First-principles data

r²SCAN run on beta-Si3N4, hafnium-on-silicon substitution complexed with an aluminum-on-silicon substitution finished: complex binding energy (> 0 is attractive) for Al_Si[0] + Hf_Si[0] ⇌ (Al_Si–Hf_Si)[0] = 0.03 eV, complex binding energy (> 0 is attractive) for Al_Si[1-] + Hf_Si[0] ⇌ (Al_Si–Hf_Si)[1-] = -0.03 eV
HSE06 run on GaN, lithium interstitial complexed with a carbon-on-nitrogen substitution (remark: the host may rearrange around C_N(+3)) finished: complex binding energy (> 0 is attractive) for p-type limit, E_F = E_v = -0.13 eV
HSE06 run on monoclinic HfO2 in P21/c, Ba on Hf's site next to Ca on Hf's site finished: complex binding energy (> 0 is attractive) for E_F = E_v + E_g/2 = -0.54 eV, complex binding energy (> 0 is attractive) for n-type limit, E_F = E_c = -0.54 eV
HSE06 run on bixbyite In2O3 in Ia-3, indium-site vacancy complexed with a molybdenum-on-indium substitution (remark: the host may rearrange around Mo_In–v_In(+3)) finished: complex binding energy (> 0 is attractive) for Mo_In[3+] + V_In[0] ⇌ (Mo_In–V_In)[3+] = 1.22 eV
r²SCAN run on zinc blende Si0.5Ge0.5 in F-43m, fluorine interstitial complexed with a germanium-site vacancy, alloy in an ordered configuration (remark: v_Ge–F_i can rearrange into a lower defect; v_Ge(-1) can rearrange into a lower defect; F_i can rearrange into a lower defect) finished: complex binding energy (> 0 is attractive) for V_Ge[1-] + F_i[1-] ⇌ (V_Ge–F_i)[2-] = 2.32 eV
r²SCAN run on ordered Hf0.5Zr0.5O2 in Pc, lanthanum-on-hafnium substitution complexed with a gallium-on-hafnium substitution, alloy in an ordered configuration finished: complex binding energy (> 0 is attractive) for Ga_Hf[1-] + La_Hf[1-] ⇌ (Ga_Hf–La_Hf)[2-] = 0.15 eV
r²SCAN run on alpha-quartz SiO2 in P3_221, hydrogen interstitial complexed with a carbon-on-oxygen substitution finished: complex binding energy (> 0 is attractive) for C_O[0] + H_i[1+] ⇌ (C_O–H_i)[1+] = 1.04 eV, complex binding energy (> 0 is attractive) for C_O[1-] + H_i[1+] ⇌ (C_O–H_i)[0] = 4.52 eV, complex binding energy (> 0 is attractive) for C_O[0] + H_i[1-] ⇌ (C_O–H_i)[1-] = 4.37 eV
r²SCAN run on AlN, lithium-on-aluminum substitution complexed with a boron-on-aluminum substitution (remark: the host may rearrange around B_Al–Li_Al(+2)) finished: complex binding energy (> 0 is attractive) for B_Al[1+] + Li_Al[1+] ⇌ (B_Al–Li_Al)[2+] = -0.01 eV
HSE06 run on cubic Y2O3 in Ia-3, germanium-on-yttrium substitution complexed with a fluorine-on-oxygen substitution finished: complex binding energy (> 0 is attractive) for Fermi level at the host's own trapped hole's level = 0.26 eV, complex binding energy (> 0 is attractive) for E_F = E_v + E_g/2 = 0.26 eV, complex binding energy (> 0 is attractive) for neutral pair from neutral constituents = 3.02 eV
HSE06 run on monoclinic Ga2O3, hydrogen interstitial complexed with a sulfur-on-oxygen substitution finished: complex binding energy (> 0 is attractive) for S_O[2+] + H_i[1+] ⇌ (S_O–H_i)[3+] = -0.52 eV, complex binding energy (> 0 is attractive) for S_O[0] + H_i[1+] ⇌ (S_O–H_i)[1+] = 0.00 eV
HSE06 run on ZnGaInO4 in P2/m, zinc-site vacancy complexed with a zinc-site vacancy, alloy in an ordered configuration (remark: v_Zn–v_Zn(-4) may not be converged; v_Zn–v_Zn can rearrange into a lower defect) finished: complex binding energy (> 0 is attractive) for V_Zn[2-] + V_Zn[2-] ⇌ (V_Zn–V_Zn)[4-] = -1.26 eV
HSE06 run on ZnO, nitrogen-on-oxygen substitution complexed with a copper-on-zinc substitution finished: complex binding energy (> 0 is attractive) for E_F = E_v + E_g/2 = 0.43 eV, complex binding energy (> 0 is attractive) for n-type limit, E_F = E_c = 0.31 eV, complex binding energy (> 0 is attractive) for neutral pair from neutral constituents = 0.43 eV